Simulation summary

CaGeHZn in P4/nmm, #129
functional: HSE06 hybrid DFT
calculated band gap: 0.0 eV

Hf3ZrO8 in P-4m2, -2.25% biaxial strain in the (100) plane, other dimensions held
functional: WC
calculated band gap: 4.2 eV

CNTa2Zr2 in P3m1, #156
functional: HSE06 hybrid DFT
calculated band gap: 0.0 eV

PdRhTi4 in P4/mmm, #123, -3% biaxial strain in the (001) plane, other dimensions held
functional: OFR2
calculated band gap: 0.0 eV

VHfCN in P4/nmm
functional: AM05
calculated band gap: 0.0 eV

KIrS2 in P-3m1
functional: mBEEF
calculated band gap: 1.7 eV

ordered Zn0.5Hg0.5TiO3 in R3, #146
functional: CAM-B3LYP
calculated band gap: 7.1 eV

TaWV2Ge2 in P4mm
functional: OFR2
calculated band gap: 0.0 eV